First-principles data

When Sc2ZrRh5Si2 (P4/mbm) is calculated with r²SCAN, the number of electrons in occupied 3p states per Si atom is 2.8 and the band center ε_3p − EF of occupied Si states is -4.68 eV.

When the Y-Pd-Sn compound Y2PdSn4 (Amm2) is calculated with r²SCAN, the number of electrons in occupied 4d states per Y atom is 2.1, the band center ε_4d − EF of occupied Y states is -2.21 eV, the number of electrons in occupied 4d states per Pd atom is 9.3, the band center ε_4d − EF of occupied Pd states is -3.68 eV, the number of electrons in occupied 5s states per Sn atom is 1.4 and the band center ε_5s − EF of occupied Sn states is -7.61 eV.

When FrPdF5 (francium palladium fluoride) (Imma) is calculated with r²SCAN, the number of electrons in occupied 4d states per Pd atom is 7.5, the VBM-referenced center of mass of the occupied Pd 4d partial DOS is -3.58 eV, the number of electrons in occupied 2p states per F atom is 5.6 and the VBM-referenced center of mass of the occupied F 2p partial DOS is -2.60 eV.

When the Au-In compound AuIn2 (C2/m) is calculated with r²SCAN, the number of electrons in occupied 5d states per Au atom is 9.6, the band center ε_5d − EF of occupied Au states is -5.15 eV, the number of electrons in occupied 5s states per In atom is 1.3, the band center ε_5s − EF of occupied In states is -5.14 eV, the number of electrons in occupied 5p states per In atom is 1.9 and the band center ε_5p − EF of occupied In states is -3.60 eV.

When the Fe-Ni-Pt compound FeNiPt2 (I4/mmm) is calculated with r²SCAN, the number of electrons in occupied 3d states per Fe atom is 6.4, the band center ε_3d − EF of occupied Fe states is -3.74 eV, the number of electrons in occupied 3d states per Ni atom is 8.8, the band center ε_3d − EF of occupied Ni states is -1.98 eV, the number of electrons in occupied 5d states per Pt atom is 9.0 and the band center ε_5d − EF of occupied Pt states is -3.80 eV.

When the Mg-Ir-Pd compound Mg6IrPd5 (Cmmm) is calculated with r²SCAN, the number of electrons in occupied 5d states per Ir atom is 8.7, the band center ε_5d − EF of occupied Ir states is -2.26 eV, the number of electrons in occupied 4d states per Pd atom is 9.6 and the band center ε_4d − EF of occupied Pd states is -3.30 eV.

When Cu15Al4Ge (P4/mmm) is calculated with r²SCAN, the number of electrons in occupied 4p states per Ge atom is 3.5 and the band center ε_4p − EF of occupied Ge states is -4.27 eV.

When Zr4PdPt (P4/mcc) is calculated with r²SCAN, the number of electrons in occupied 4d states per Zr atom is 3.0, the band center ε_4d − EF of occupied Zr states is -1.52 eV, the number of electrons in occupied 4d states per Pd atom is 9.2, the band center ε_4d − EF of occupied Pd states is -3.95 eV, the number of electrons in occupied 5d states per Pt atom is 8.8 and the band center ε_5d − EF of occupied Pt states is -4.25 eV.

We ran r²SCAN+rVV10 on K2LiUSe4 (P2/m) and found that its number of electrons in occupied 3p states per K atom is 6.0, its VBM-referenced center of mass of the occupied K 3p partial DOS is -13.24 eV, its number of electrons in occupied 6d states per U atom is 2.6, its number of electrons in occupied 5f states per U atom is 2.8, its VBM-referenced center of mass of the occupied U 5f partial DOS is -0.63 eV and its number of electrons in occupied 4p states per Se atom is 4.7.

When ordered Hg0.5Zn0.5Te (R3m) is calculated with r²SCAN+rVV10, the number of electrons in occupied 5p states per Te atom is 4.9 and the VBM-referenced center of mass of the occupied Te 5p partial DOS is -2.66 eV.

We ran r²SCAN+rVV10 on CsTc3Se4Br2 (P21/c) and found that its number of electrons in occupied 4p states per Br atom is 5.5 and its VBM-referenced center of mass of the occupied Br 4p partial DOS is -2.01 eV.

When Zr2Pt9Sn (P4/mmm) is calculated with r²SCAN, the number of electrons in occupied 4d states per Zr atom is 2.9, the band center ε_4d − EF of occupied Zr states is -3.99 eV, the number of electrons in occupied 5d states per Pt atom is 9.0, the band center ε_5d − EF of occupied Pt states is -3.69 eV, the number of electrons in occupied 5s states per Sn atom is 1.4 and the band center ε_5s − EF of occupied Sn states is -8.36 eV.

We ran r²SCAN on LaZr4Zn5 (P4/mmm) and found that its number of electrons in occupied 3d states per Zn atom is 9.9 and its band center ε_3d − EF of occupied Zn states is -7.24 eV.

When the La-Ni-Rh compound La2Ni2Rh (Immm) is calculated with r²SCAN, the number of electrons in occupied 5d states per La atom is 2.4, the band center ε_5d − EF of occupied La states is -2.40 eV, the number of electrons in occupied 4f states per La atom is 0.2, the band center ε_4f − EF of occupied La states is -1.79 eV, the number of electrons in occupied 3d states per Ni atom is 8.8 and the band center ε_3d − EF of occupied Ni states is -1.76 eV.

When the Sc-Ag-In compound Sc3Ag2In (P4/mmm) is calculated with r²SCAN, the number of electrons in occupied 5p states per In atom is 2.6 and the band center ε_5p − EF of occupied In states is -2.51 eV.

We ran r²SCAN on TiPd6Sb (titanium palladium antimonide) (P4/mmm) and found that its number of electrons in occupied 5p states per Sb atom is 3.2 and its band center ε_5p − EF of occupied Sb states is -4.87 eV.

When HgPdIr2O6 (Cmmm) is calculated with r²SCAN, the number of electrons in occupied 2p states per O atom is 4.9 and the band center ε_2p − EF of occupied O states is -4.88 eV.

We ran r²SCAN on Cu2O3 (Fdd2) and found that its number of electrons in occupied 3d states per Cu atom is 9.0, its VBM-referenced center of mass of the occupied Cu 3d partial DOS is -2.97 eV, its number of electrons in occupied 2p states per O atom is 4.9 and its VBM-referenced center of mass of the occupied O 2p partial DOS is -3.32 eV.

We ran r²SCAN on La2RuIn3 (P63/mmc) and found that its number of electrons in occupied 5d states per La atom is 2.1, its band center ε_5d − EF of occupied La states is -1.96 eV, its number of electrons in occupied 4f states per La atom is 0.2, its band center ε_4f − EF of occupied La states is -1.15 eV, its number of electrons in occupied 4d states per Ru atom is 7.4 and its band center ε_4d − EF of occupied Ru states is -1.51 eV.

When Sb3NS3 (P6_3/m) is calculated with r²SCAN+rVV10, the number of electrons in occupied 5s states per Sb atom is 1.8, the VBM-referenced center of mass of the occupied Sb 5s partial DOS is -8.06 eV, the number of electrons in occupied 5p states per Sb atom is 1.9, the VBM-referenced center of mass of the occupied Sb 5p partial DOS is -3.70 eV, the number of electrons in occupied 2p states per N atom is 4.3 and the VBM-referenced center of mass of the occupied N 2p partial DOS is -3.77 eV.

We ran r²SCAN+rVV10 on C20H14Br4N6O6 (P-1) and found that its number of electrons in occupied 2p states per N atom is 3.2, its VBM-referenced center of mass of the occupied N 2p partial DOS is -4.38 eV, its number of electrons in occupied 4p states per Br atom is 4.9 and its VBM-referenced center of mass of the occupied Br 4p partial DOS is -2.79 eV.

When Ba2LaFe3O8 (P4/mmm) is calculated with r²SCAN+U, the number of electrons in occupied 3d states per Fe atom is 5.7, the VBM-referenced center of mass of the occupied Fe 3d partial DOS is -6.12 eV, the number of electrons in occupied 2p states per O atom is 5.1 and the VBM-referenced center of mass of the occupied O 2p partial DOS is -3.00 eV.

We ran r²SCAN on the Ho-Fe-Ga compound Ho4FeGa12 (Im-3m) and found that its number of electrons in occupied 5d states per Ho atom is 2.4, its band center ε_5d − EF of occupied Ho states is -2.85 eV, its number of electrons in occupied 3d states per Fe atom is 6.8, its band center ε_3d − EF of occupied Fe states is -2.69 eV, its number of electrons in occupied 4s states per Ga atom is 1.1 and its band center ε_4s − EF of occupied Ga states is -6.43 eV.

When RbAgCrO4 (rubidium silver chromium oxide) (P31c) is calculated with r²SCAN, the number of electrons in occupied 4p states per Rb atom is 6.0, the VBM-referenced center of mass of the occupied Rb 4p partial DOS is -9.15 eV, the number of electrons in occupied 4d states per Ag atom is 9.8, the VBM-referenced center of mass of the occupied Ag 4d partial DOS is -1.49 eV, the number of electrons in occupied 3d states per Cr atom is 3.9 and the VBM-referenced center of mass of the occupied Cr 3d partial DOS is -4.29 eV.

We ran r²SCAN+rVV10 on Na2Pa2Te5 (sodium protactinium telluride) (Cmce) and found that its number of electrons in occupied 6d states per Pa atom is 2.7, its number of electrons in occupied 5f states per Pa atom is 1.8, its VBM-referenced center of mass of the occupied Pa 5f partial DOS is -1.20 eV, its number of electrons in occupied 5s states per Te atom is 1.7, its VBM-referenced center of mass of the occupied Te 5s partial DOS is -11.17 eV and its number of electrons in occupied 5p states per Te atom is 4.4.

We ran r²SCAN+U on K4PaU3O12 (Im-3m) and found that its number of electrons in occupied 3p states per K atom is 6.0, its VBM-referenced center of mass of the occupied K 3p partial DOS is -12.91 eV, its number of electrons in occupied 6d states per Pa atom is 1.6, its VBM-referenced center of mass of the occupied Pa 6d partial DOS is -3.79 eV, its number of electrons in occupied 5f states per Pa atom is 1.5 and its VBM-referenced center of mass of the occupied Pa 5f partial DOS is -2.64 eV.

When the Hf-Ni-Pt-Zn compound HfNiPtZn (I-4m2) is calculated with r²SCAN, the number of electrons in occupied 3d states per Zn atom is 9.9 and the band center ε_3d − EF of occupied Zn states is -7.75 eV.

We ran r²SCAN on the Ag-Ga-Sn compound AgGaSn (P4/nmm) and found that its number of electrons in occupied 5s states per Sn atom is 1.7, its band center ε_5s − EF of occupied Sn states is -6.70 eV, its number of electrons in occupied 5p states per Sn atom is 2.5 and its band center ε_5p − EF of occupied Sn states is -3.05 eV.

When the Y-Ru-Ga compound Y2Ru3Ga (R-3m) is calculated with r²SCAN, the number of electrons in occupied 4d states per Y atom is 2.0, the band center ε_4d − EF of occupied Y states is -2.31 eV, the number of electrons in occupied 4d states per Ru atom is 7.3, the band center ε_4d − EF of occupied Ru states is -2.37 eV, the number of electrons in occupied 4s states per Ga atom is 1.1 and the band center ε_4s − EF of occupied Ga states is -7.34 eV.

We ran r²SCAN+rVV10 on NaBa4P3O (I4/mcm) and found that its number of electrons in occupied 5p states per Ba atom is 5.9, its VBM-referenced center of mass of the occupied Ba 5p partial DOS is -12.87 eV, its number of electrons in occupied 3p states per P atom is 4.5, its VBM-referenced center of mass of the occupied P 3p partial DOS is -1.46 eV, its number of electrons in occupied 2p states per O atom is 5.2 and its VBM-referenced center of mass of the occupied O 2p partial DOS is -2.62 eV.

We ran r²SCAN+rVV10 on PbPdPaSe3 (lead palladium protactinium selenide) (P2_1/m) and found that its number of electrons in occupied 6s states per Pb atom is 1.9, its VBM-referenced center of mass of the occupied Pb 6s partial DOS is -8.36 eV, its number of electrons in occupied 6p states per Pb atom is 1.7, its number of electrons in occupied 4d states per Pd atom is 9.3, its VBM-referenced center of mass of the occupied Pd 4d partial DOS is -2.94 eV and its number of electrons in occupied 6d states per Pa atom is 2.5.

When the La-Mg-Bi compound La6Mg23Bi (Fm-3m) is calculated with r²SCAN, the number of electrons in occupied 5d states per La atom is 2.9, the band center ε_5d − EF of occupied La states is -1.29 eV, the number of electrons in occupied 4f states per La atom is 0.1, the band center ε_4f − EF of occupied La states is -0.93 eV, the number of electrons in occupied 6s states per Bi atom is 1.6 and the band center ε_6s − EF of occupied Bi states is -10.65 eV.